formula	space group	method	remark	result
Ga2SbBi	I-42d, tetragonal	PBEsol	-	average DOS within approximately ±0.4 eV of the Fermi level 0.065 states/eV per atom
Pd6BBi2	Fm-3m, cubic	PBEsol	doubtful	average DOS within approximately ±0.2 eV of the Fermi level 0.506 states/eV per atom